First-principles data

Ca3 Mg1 Sr2 in Cmmm, #65 was studied in r²SCAN, where its resistivity × MFP, worst axis equals 27.0 ×10⁻¹⁶ Ω m².
La4Au5Zn3 in Pm was studied in r²SCAN, where its resistivity × MFP, worst axis equals 27.1 ×10⁻¹⁶ Ω m².